thermal ALD of Ru on Ru(10-15) using Ru(Me-amd)2(CO)2 and H2O, doses: 10 Pa for 2 s then 100 Pa for 10 s, with 5 s purges, Me-amd: N,N'-dimethylacetamidinate / a mean-field microkinetic model on rev-vdW-DF2 (worse than guessing on published processes) (remark: this model missed its lab check; every site acts as a step edge in the model; the precursor already loosens a ligand as it lands; the model has no sink for the precursor's carbon, so any that stays limits growth; no growth of Ru, with solid C favoured; that may be false, as this functional puts deposition too far uphill; not yet steady) / net Ru gain per ALD cycle at a substrate temperature of 100 °C: 0.15 atoms/nm²